Calculated properties

compound, symmetry, functional, density of states at the Fermi level [per eV per atom]
Y2Pt9Cu, "P4/mmm, #123", r2SCAN, 0.88
V6CoAu, "Pm-3, #200", r2SCAN, 1.12
La8CoRuPt2, P2/m, r2SCAN, 0.78
Zr6NbRh2, "C2/m, #12", r2SCAN, 0.81
ZrCrAs, "P-62m, #189", r2SCAN, 0.66
AgAu4ZnAl2, "R-3m, #166", r2SCAN, 0.22
PdAgAu6, "P4/mmm, #123", r2SCAN, 0.27
Cd2PbAs2, "P-3m1, #164", r2SCAN+rVV10, 0.009
Y4AlGe3, Pmm2, r2SCAN, 0.55
NbRu6Ga5, "Cmmm, #65", r2SCAN, 0.66
La3Ni, Pnma, r2SCAN, 1.08
La3Ni3Si2, Pnma, r2SCAN, 0.60